When a pair made of hafnium-site calcium and a copper interstitial defect in monoclinic HfO2 (charge +2, spin 1/2, about C1 symmetry, nucleus: Hf with 7 O at 2.05 to 2.21 Å, 3.54 Å from the atom with the most spin, mean of 2 alike) is calculated with PBEsol on HSE06 geometries (remark: the isotropic part lacks core polarization), the isotropic hyperfine coupling constant of ¹⁷⁷Hf is -8.86 MHz and the ¹⁷⁷Hf anisotropic hyperfine parameter b (A∥ = a + 2b) is 0.38 MHz.